First-principles data

* Ti2MoGa [P4/mmm, no. 123]: r2SCAN unscreened Drude plasma frequency ħω_p 4.22 eV, lowest of the three principal unscreened plasma energies 3.55 eV, solar absorptance αs (opaque) 44 %, visible transmittance T_vis at a film thickness of 10 nm 16 %, mean interband ε″ (800–2500 nm) 28
* MgRh2Ga4 [P4_2/mnm, no. 136]: r2SCAN unscreened Drude plasma frequency ħω_p 4.20 eV, lowest of the three principal unscreened plasma energies 3.78 eV, lowest-energy plasmon 14.51 eV, solar absorptance αs (opaque) 47 %, visible transmittance T_vis at a film thickness of 10 nm 23 %, width of the hyperbolic region 0.00 eV
* MgZn2Al [P4/mmm, no. 123]: r2SCAN unscreened Drude plasma frequency ħω_p 9.65 eV, lowest of the three principal unscreened plasma energies 9.34 eV, lowest-energy plasmon 13.07 eV, −Re(ε)/Im(ε) at a wavelength of 633 nm 1.1, solar absorptance αs (opaque) 14 %, visible transmittance T_vis at a film thickness of 10 nm 11 %
* Ba2Mg2Zn15 [R-3m, no. 166]: r2SCAN unscreened Drude plasma frequency ħω_p 3.78 eV, lowest-energy plasmon 11.12 eV, −Re(ε)/Im(ε) at a wavelength of 633 nm 0.70, solar absorptance αs (opaque) 26 %, visible transmittance T_vis at a film thickness of 10 nm 15 %, width of the hyperbolic region 0.00 eV
* Li4Hg [I4/m, no. 87]: r2SCAN unscreened Drude plasma frequency ħω_p 6.17 eV, lowest of the three principal unscreened plasma energies 6.05 eV, lowest-energy plasmon 7.28 eV, −Re(ε)/Im(ε) at a wavelength of 633 nm 2.7, solar absorptance αs (opaque) 20 %, visible transmittance T_vis at a film thickness of 10 nm 54 %
* ScAuIn2 [P4/mmm, no. 123]: r2SCAN unscreened Drude plasma frequency ħω_p 5.89 eV, lowest of the three principal unscreened plasma energies 5.60 eV, lowest-energy plasmon 12.23 eV, −Re(ε)/Im(ε) at a wavelength of 633 nm 0.17, solar absorptance αs (opaque) 37 %, visible transmittance T_vis at a film thickness of 10 nm 19 %
* Sc3Mg4Al [Immm, no. 71]: r2SCAN unscreened Drude plasma frequency ħω_p 3.32 eV, lowest of the three principal unscreened plasma energies 2.80 eV, lowest-energy plasmon 12.45 eV, −Re(ε)/Im(ε) at a wavelength of 633 nm 0.58, solar absorptance αs (opaque) 36 %, visible transmittance T_vis at a film thickness of 10 nm 26 %
* Y3Pt2Sn4 [C2/m, no. 12]: r2SCAN unscreened Drude plasma frequency ħω_p 2.77 eV, lowest of the three principal unscreened plasma energies 2.42 eV, lowest-energy plasmon 13.58 eV, solar absorptance αs (opaque) 46 %, visible transmittance T_vis at a film thickness of 10 nm 30 %, width of the hyperbolic region 0.00 eV
* LaTiGe3 [P6_3/mmc, no. 194]: r2SCAN unscreened Drude plasma frequency ħω_p 2.81 eV, lowest-energy plasmon 15.57 eV, solar absorptance αs (opaque) 47 %, visible transmittance T_vis at a film thickness of 10 nm 19 %, width of the hyperbolic region 0.00 eV, mean interband ε″ (800–2500 nm) 30
* ScHf3Zr3 [P6_3/m, no. 176]: r2SCAN unscreened Drude plasma frequency ħω_p 2.98 eV, lowest of the three principal unscreened plasma energies 2.81 eV, lowest-energy plasmon 9.33 eV, solar absorptance αs (opaque) 41 %, visible transmittance T_vis at a film thickness of 10 nm 17 %, width of the hyperbolic region 0.00 eV
* Ba3Pb2PaO9 [P-3m1]: r2SCAN unscreened Drude plasma frequency ħω_p 1.75 eV, lowest of the three principal unscreened plasma energies 0.70 eV, lowest-energy plasmon 0.88 eV, interband absorption edge 1.28 eV, extent of the optically clear region above the plasmon energy 0.40 eV, solar absorptance αs (opaque) 81 %
* Ti2Pt2Cu2ZnAl [P-4m2, no. 115]: r2SCAN unscreened Drude plasma frequency ħω_p 3.16 eV, lowest-energy plasmon 15.01 eV, −Re(ε)/Im(ε) at a wavelength of 633 nm 0.01, solar absorptance αs (opaque) 48 %, visible transmittance T_vis at a film thickness of 10 nm 26 %, width of the hyperbolic region 0.00 eV